amorphous InGaZnO$_4$ with a low mass density of 5.53 g cm⁻³, O atom (bonded to 1 In and 3 Zn; 3.94 Å from the defect) at an O vacancy holding one H (charge +1; as H on metal; the missing O was bonded to 1 Ga and 2 Zn; nearest metals Zn at 2.1 Å, Ga at 2.2 Å, Zn at 2.5 Å, Zn at 3.3 Å and Ga at 3.8 Å) by HSE06 on r²SCAN geometries (remark: such values missed their lab check; a learned potential made the glass; includes a lasting rearrangement of the glass) -> ¹⁷O QCC (C_Q) 1.80 MHz